With HISS, we obtain for N on O's site in HfSiO4 [I41/amd] (net spin 1 μB at charge +2 and 0 μB at charge +1, in a metastable form at charge +2) (remark: one charge is never the lowest (negative U); the same atoms are lower as another defect; the spin is unsure) a ΔQ (+2/+1) of 2.65 amu^½ Å and a maximum displacement of any atom between the q = +2 and q = +1 geometries of 0.22 Å. Calculations on a nearest-neighbor S$_{N}$–V$_{Al}$ pair in wurtzite AlN (charge +1, spin 3/2, about Cs symmetry, nucleus: Al with 4 N at 1.88 to 1.89 Å, 1.88 Å from the atom with the most spin, mean of 2 alike, the lower in isotropic coupling's size of 2 such) with PBEsol on HSE06 geometries (remark: the ground state is unsure; the isotropic part lacks core polarization) yield a ²⁷Al isotropic hyperfine coupling constant of -7.63 MHz and a ²⁷Al dipolar hyperfine coupling b (A$_{∥}$ = a$_{iso}$ + 2b) of 0.28 MHz. With PBEsol on HSE06 geometries, we obtain for a nearest-neighbor Hf$_{Y}$–V$_{O}$ pair in cubic Y$_{2}$O$_{3}$ (charge 0, spin 1/2, on the Y site with 6 O at a mean 2.28 Å, about C1 symmetry, nucleus: O with 4 Y at 2.23 to 2.26 Å, 2.24 Å from the atom with the most spin) a ¹⁷O Fermi contact term of -4.32 MHz, a ¹⁷O dipolar hyperfine coupling T (A∥ = a$_{iso}$ + 2T) of -1.82 MHz, a C$_{Q}$(¹⁷O) of -0.70 MHz and an integrated spin magnetization in the atom's Voronoi volume of 0.049 electrons. Calculations on an O$_{Si}$ center in diamond cubic Si [Fd$\bar{3}$m, cubic] (total magnetization (μB): 0 for q = 0, 1 for q = -1) with HSE (remark: it has rearranged away from the named sites; such barriers missed their lab check, and real ones can be far lower) yield a nonradiative electron capture barrier in the Marcus approximation, charge state 0 before capture of 0.01 eV and a non-radiative hole-capture barrier by Marcus theory, starting from charge state -1 of 0.78 eV. With rev-vdW-DF2, we obtain for the band of the O-H stretch of OH bonded to two Al (2 modes per cell) at the reacting site after the step O-SiMe3* + ZnEt2 → O-ZnEt* + SiMe3Et (earlier: SiMe3(NMe2) binds at O-H and loses NMe2 as HNMe2) on surface-hydroxylated α-Al$_{2}$O$_{3}$(0001) with bridge-bonded OH at an areal density of 15.3 nm⁻² (in-plane cell area of 1.4 nm²) (remark: the product may have lower forms) a mean internuclear distance r of the bonds taking part in the stretch of 0.968 Å. Calculations on the Mo knock-on in MoS$_{2}$ (2H phase, S coordination 6, 150 atoms, 0 K, r2SCAN+rVV10 a and c, Miller-Bravais recoil direction [-0.32 1 -0.68 -0.47], 16° from the nearest bond, impact parameter 0.7 Å relative to the S atom 2.3 Å ahead) with r2SCAN molecular dynamics (remark: not checked against measurements; from the kinematics of one head-on collision with a free atom) yield an E$_{min}$ of Xe ions to transfer E$_{d}$ (any surviving defect) of 22.1 eV and a minimum electron kinetic energy to reach the recoil threshold for any residual lattice damage of 596 keV. With r2SCAN ΔSCF on r2SCAN+rVV10 geometries, we obtain for a Sb atom (bonded to 3 Cu of the surface) of reacted SbBr3 (split into Sb (on Cu) and 3 × Br (on Cu)) on clean Cu(111) surface (at a coverage of 1.14/nm²) (remark: not checked against measurements; other products may be lower) an E$_{B}$(Sb 3d5/2) + Φ(adsorbate-free surface) − E$_{B}$(Sb 3d5/2 of Sb bonded to 3 Br in gas-phase SbBr$_{3}$) of -5.47 eV, a Sb 3d5/2 binding-energy shift excluding final-state relaxation, with the pre-adsorption surface work function added (reference: Sb bonded to 3 Br in gas-phase SbBr$_{3}$) of -2.07 eV and a final-state (FS) term of the Sb 3d5/2 CLS (ref. Sb bound to 3 Br in SbBr$_{3}$ gas, adsorbate-free surface WF added) of -3.40 eV. With r²SCAN, we obtain for gadolinium-doped tetragonal Hf$_{0.75}$Zr$_{0.25}$O$_{2}$ (space group P42/nmc) with Gd on 6.25% of its cation sites and compensating vacancies on 1.56% of its O sites (fully relaxed, single Hf$_{23}$Zr$_{7}$Gd$_{2}$O$_{63}$ SQS) (remark: not checked against measurements) an orientationally averaged ε$_{∞}$ of 4.77. With PBEsol ΔSCF on r2SCAN+rVV10 geometries, we obtain for an O atom (in C14H20HfO; bonded to C and Hf) of reacted Hf(MeCp)2Me(OMe) (rearranged) on clean Mo(110) surface (at a coverage of 0.65/nm²) (remark: not checked against measurements; other products may be lower) a core-level O 1s binding-energy shift (relative to O bonded to C and Hf in gaseous Hf(MeCp)2Me(OMe), after adding the adsorbate-free surface's work function) of -0.43 eV. With rev-vdW-DF2, we obtain for the band of the bend of OH bonded to Al and In (the higher in wavenumber of 2 such; one mode per cell) at the reacting site before the step O-H* + O-AlCl2* → (O)2AlCl* + HCl (earlier: AlCl3 monomer binds at O-H and loses Cl as HCl) on a-InGaZnO$_{4}$ (6.9 OH/nm²) (in-plane cell area of 1.2 nm²) (remark: not checked against measurements; one small patch, and a learned potential made the glass; other bonds also changed, which the equation doesn't show) a per-cell infrared absorption intensity for light polarized normal to the surface of 6.6 km/mol. Calculations on a single Ru atom adsorbed on the bare ($\bar{1}$11) surface of monoclinic HfO$_{2}$ with rev-vdW-DF2 (remark: the same calculation in r2SCAN+rVV10 missed its lab check on barriers; the search for paths was incomplete; the adatom is metastable, as it's lower once it enters or rearranges the surface; it may sink or react before it hops; a saddle lies slightly off the traced path) yield an activation energy for adatom hopping along the easiest direction of 1.117 eV and a ΔE$_{hop}$, second easiest direction of 1.206 eV. With HSE, we obtain for an O vacancy near the interface of SiO2 on the polar faces of Al0.25Ga0.75N (1.4 Å into the amorphous SiO2 from interface 2, the N face, (000-1), of Al0.25Ga0.75N against SiO2, at a site bonded to 2 Si) (remark: one site in one model; a metastable level; this method missed its lab check; includes rebonding) a vertical trap level above E$_{V}$ of Al$_{0.25}$Ga$_{0.75}$N, charge state +1 → 0 of 4.23 eV, an E$_{relax}$ after vertical transition (+1 → 0) of 2.81 eV, a vertical trap level above E$_{V}$ of Al$_{0.25}$Ga$_{0.75}$N, charge state 0 → +1 of 0.15 eV, an E$_{relax}$ after vertical transition (0 → +1) of 1.26 eV and a ΔQ (+1/0) of 9.3 amu^½ Å. With LC-ωPBE-D3(BJ)/SMD//B3LYP-D4, we obtain for acid hydrolysis of the Si–N bond in the silicon nitride cluster model SiF$_{3}$-N(SiH$_{3}$)$_{2}$ by H$_{3}$O⁺ in aqueous solution (1 M etchant, 6 more waters treated explicitly, associative channel) (remark: this method missed its lab check; probably too high, as the hydronium must stay beside the bond; ωB97M-V's Si-N barriers are far below those from measured etch rates) an effective activation Gibbs energy at 25 °C (maximum rise above the lowest preceding minimum, reactants included) of 41.1 kJ/mol and a lg(k/s⁻¹) per bond from Eyring theory at 25 °C and c(etchant) = 1 mol/L of 5.6. With CCSD(T)//ωB97X-D3(BJ), we obtain for the gas-phase dissociation Pt(CO)2(CNMe) → Pt(CO)(CNMe) + CO (CNMe: methyl isocyanide) (remark: not checked against measurements) a BDE(0 K) of 0.67 eV. With RPBE//rev-vdW-DF2, we obtain for the reaction Ru(chd)(CO)3* → Ru(cyclo[CH2CHCHCHCHCH])(CO)3* + H* on Ru(10-15) precovered with 5.9 O per nm² (1.69 nm² cell, chd: 1,3-cyclohexadiene) (remark: a ligand is bound by another atom than usual; the layer rearranges into a higher form than its reference, and a lower one may exist; an adsorbed state may be short-lived; the search may have missed a lower arrangement of the layer; the reactant is unbound in this method, so this means little) an energy barrier for the surface reaction from the adsorbed initial state of 1.45 eV. Calculations on NbAl3 [I4/mmm] (D022 structure, in shear on (010) along [100], other stresses relaxed) with GGA-PBEsol (remark: not checked against measurements) yield an engineering shear strain γ at the ideal shear strength of 26 %.